First-principles data

Calculations on V on Ge's site in MgGeSb2 (I-42d) with r2SCAN+rVV10, against HSE06's band edges yield an acceptor charge transition level referenced to the VBM of 0.25 eV and a min(E_T − E_V, E_C − E_T) for the deepest defect level of 0.25 eV.
Calculations on a (116)-oriented surface of tetragonal Ca2VPt7P3 (I-4m2) with RPBE yield a H adsorption energy (RPBE) of -0.32 eV, a S adsorption energy (RPBE) of -1.514 eV and a ΔE_H* − ΔE_S* (RPBE) of 1.19 eV.
Calculations on the (111) surface of C15 CaNi2 (Fd-3m) with PET-MAD yield a machine learning force field (MLFF) energy of nondissociative H2O adsorption at MLFF-relaxed geometries of -1.01 eV.
Calculations on a (1-11)-oriented surface of triclinic Ba17CdCr12S36 (P1) with DFT-r2SCAN (remark: may be polar) yield a surface energy per unit area of 0.64 J m-2.
Calculations on a (130)-oriented surface of orthorhombic Ca2CdAs2 (Cmc21) with DFT-r2SCAN yield an E_vac − E_VBM of 3.68 eV.
Calculations on the (100) surface of ZrZn8Ge3Si4P16 (I-4) with DFT-r2SCAN yield a surface energy per unit area of 0.92 J m-2.
Calculations on NaCl-type ZrB (no spin) with DFT-r2SCAN yield an E_f of -0.44 eV atom⁻¹.
Calculations on rhombohedral Mn3Co4Ge (R-3m) with DFT-r2SCAN yield a net magnetic moment μ of 1.63 Bohr magnetons per atom.
Calculations on a (011)-oriented surface of orthorhombic BaPd3Si (Imma) with r2SCAN+rVV10 yield a work function of 3.64 eV.
Calculations on Ag2Ga2SeS3 (C2) with a fit to the RPA's screening (on r2SCAN's bands) yield a range-separation parameter of 1.25 Å⁻¹.
With DFT-r2SCAN, we obtain for orthorhombic ordered Cd0.2Zn0.8O (Cmc21) a bulk modulus B_0 of 140 GPa.
Calculations on monoclinic Na3BiO4 (P2/c) with DFT-r2SCAN yield a net magnetic moment μ of 0.00 Bohr magnetons per atom.
Calculations on cubic V3Si with r2SCAN+rVV10 (remark: the magnetic order is undecided) yield a net magnetic moment μ of 0.18 Bohr magnetons per atom.
With DFT-r2SCAN, we obtain for a (0001)-oriented surface of rhombohedral Sr2Mg2Al15 (R-3m) a surface energy per unit area of 0.77 J m-2.
Calculations on YSb3Te6 (R3m) with r2SCAN+rVV10 yield a bulk modulus B_0 of 32 GPa.
Calculations on the (001) surface of Nd2HgO4 (C2/m) with DFT-r2SCAN (remark: 4f levels left out) yield an E_vac − E_VBM of 6.14 eV.